[r2SCAN+rVV10] AuMnTe4 (C2/m, No. 12): net spin moment = 0.61 Bohr magnetons per atom
[r2SCAN] Zr4HfN (C2/c, No. 15): magnitude of e²qQ/h at the N site = 0.181 MHz, highest N NQR frequency = 0.161 MHz
[r2SCAN] Ru2LaSb2 (I4/mmm, No. 139): spectral reflectance R(λ) at 450 nm = 37 %, spectral reflectance R(λ) at 550 nm = 46 %, spectral reflectance R(λ) at 633 nm = 45 %, spectral reflectance R(λ) at 650 nm = 46 %
[r2SCAN] ZnHo2S4 (Pnma, No. 62): C11 = 104 GPa, C12 = 52.3 GPa, C13 = 52.9 GPa, C22 = 113 GPa, C23 = 52.8 GPa, C33 = 126 GPa
[r2SCAN] Mg5B3O9F (Pnma, No. 62): hydrostatic pressure coefficient of the energy gap = 68.3 meV/GPa, calculated bandgap volume deformation potential αV = -8.98 eV, calculated slope of the minimum direct gap vs. ln(V/V0) = -8.58 eV, bulk modulus of elasticity = 132 GPa
[r2SCAN+rVV10] Tl5Te2At (I4/mcm, No. 140): mean Bader charge on thallium atoms = 0.40 e, mean Bader charge on tellurium atoms = -0.75 e, mean Bader charge on astatine atoms = -0.50 e
[r2SCAN+U] CuCaBa2Sb2F14 (C2/c, No. 15): energy above the ground-state hull = 68 meV atom⁻¹, density = 4.75 g/cc, DFT+SOC formation energy = -3.156 eV/atom
[HSE06] CaTeF6 (C2/m, No. 12): calculated minimum direct band gap = 5.76 eV, bandgap calculated with spin–orbit coupling (SOC) = 5.40 eV, calculated minimum direct band gap with spin-orbit coupling = 5.42 eV
[r2SCAN] GaSc2YO (P4/mmm, No. 123): Y 4d contribution to N(EF) in states per eV per Y atom = 0.89, Sc 3d contribution to N(EF) in states per eV per Sc atom = 1.04, Ga 4s contribution to N(EF) in states per eV per Ga atom = 0.004, Ga 4p contribution to N(EF) in states per eV per Ga atom = 0.077, O 2p contribution to N(EF) in states per eV per O atom = 0.063
[r2SCAN] CuRu2MgY4 (R-3m, No. 166): L* (CIELAB colour) = 75, a* value = -2, CIELAB b* = 2, CIE 1976 a,b chroma = 3
[r2SCAN] Sr2Au6Si (Fm-3m): L* (CIELAB colour) = 81, a* value = -1, CIELAB b* = -6, CIE 1976 a,b chroma = 6
[r2SCAN] PdLaCaSi3 (Fmmm, No. 69): density of states at the Fermi level = 0.19 per eV per atom
[r2SCAN] Sc6AsP2S3 (C2/m, No. 12): unscreened Drude plasma energy = 4.54 eV, smallest principal Drude plasma energy ħω_p = 4.08 eV, lowest plasmon energy = 1.53 eV, energy width of the transparent range above the plasmon = 0.00 eV, solar energy absorption of an opaque layer = 54 %, visible light transmittance of a 10 nm film = 57 %
[r2SCAN+rVV10] C12H24Cl2CuN4O18Sr2 (P-1, No. 2): G = 9.8 GPa, Young's modulus = 25.7 GPa, Poisson's ratio (μ) = 0.31, density = 2.15 g/cc, bulk modulus of elasticity = 20.9 GPa, elastic anisotropy index Aᵁ = 1.4
[r2SCAN] Rh5MgY2Si2 (P4/mbm, No. 127): Y-site Vzz = 6.65 ×10²¹ V/m², Y quadrupolar asymmetry parameter ηQ = 0.77, Mg-site Vzz = 0.16 ×10²¹ V/m², Mg quadrupolar asymmetry parameter ηQ = 0.00, magnitude of e²qQ/h at the Mg site = 0.779 MHz, highest Mg NQR frequency = 0.234 MHz
[r2SCAN+rVV10] SnCa2Rb3Cl9 (P-3m1, No. 164): mean Bader charge on rubidium atoms = 0.91 e, mean Bader charge on calcium atoms = 1.58 e, mean Bader charge on tin atoms = 1.37 e, mean Bader charge on chlorine atoms = -0.80 e
[r2SCAN] Ga4RhZr (Cmcm, No. 63): calculated energy band gap = 0.00 eV
[r2SCAN] Ni4PtIn (F-43m): NN Ni–Ni separation = 2.36 Å, shortest Ni–In distance = 2.79 Å, shortest Ni–Pt distance = 2.79 Å
[r2SCAN] hilgardite-type Eu2B5O9Br: me* along a = 0.60 m0, electron effective mass along [001] = 0.65 m0, electron effective mass me* along the b direction = 0.67 m0
[r2SCAN] Sn2PO4Cl (Ama2, No. 40): Sn-site Vzz = -17.9 ×10²¹ V/m², Sn quadrupolar asymmetry parameter ηQ = 0.18, P-site Vzz = 1.11 ×10²¹ V/m², P quadrupolar asymmetry parameter ηQ = 0.13, Cl-site Vzz = 2.49 ×10²¹ V/m², Cl quadrupolar asymmetry parameter ηQ = 0.82
[r2SCAN] AuAg2Cu (P4/nmm, No. 129): ρλ figure of merit along the worst transport axis = 11.7 ×10⁻¹⁶ Ω m²
[r2SCAN] Ni6Ca3As5 (Pmmn, No. 59): ρλ figure of merit along the worst transport axis = 32.3 ×10⁻¹⁶ Ω m²
[r2SCAN] TiLaGe3 (P6_3/mmc, No. 194): density of states at the Fermi level = 0.25 per eV per atom
[r2SCAN] RbLiF2 (C2/c): magnitude of e²qQ/h at the Li site = 0.087 MHz, highest Li NQR frequency = 0.046 MHz